Calculated properties

crystal, symmetry, case, functional, remark, result
rhombohedral InNPTl, No. 160, -, GGA-PBEsol, -, unit cell dimension a 3.843 angstrom; cell length c 19.58 angstrom; crystal density 7.244 g/cm3; ⟨dNN⟩ 2.324 angstrom; minimum distance from P to its nearest neighbors 2.509 angstrom; longest center-to-vertex distance in the P coordination polyhedron 2.561 angstrom
SeTeW, -, "isolated sheet, in-plane strain: +1%, biaxial", PET-OMat-S (machine-learned potential), -, strain-induced change in total energy 2.619 meV/atom; mean in-plane stress (σxx + σyy)/2 (negative in compression) 1.205 N/m
orthorhombic HfNbO4, No. 65, at 8 GPa, LDA+U, -, N(E) within ~0.2 eV of EF 0.469 states/eV per atom
rhombohedral BiFeLa2O6, No. 148, -, GGA-PBE, not the ground state, ΔHf -2.22 eV per atom
La4S5O, Cm, -1.2% biaxial strain in the (001) plane, SevenNet-0+D3(BJ) (machine-learned potential), -, strain-induced change in total energy 1.455 meV/atom; direction-averaged in-plane stress σip (positive for tension) -0.842 GPa
NbMoS3Se, P3m1, at 1 GPa, PBE+D3(BJ), -, N(E) within ~0.2 eV of EF 0.462 states/eV per atom
orthorhombic ordered Ge0.25Si0.75, No. 31, "(010) in-plane biaxial strain of +3%, no out-of-plane cell relaxation", Tersoff (force field), -, strain-induced change in total energy 24.36 meV/atom; direction-averaged in-plane stress σip (positive for tension) 5.902 GPa
hexagonal O2Si, No. 180, uniaxial strain ε = +1% along [0001], BKS (force field), -, strain-induced change in total energy 0.450 meV/atom; uniaxial tensile stress (negative in compression) 1.058 GPa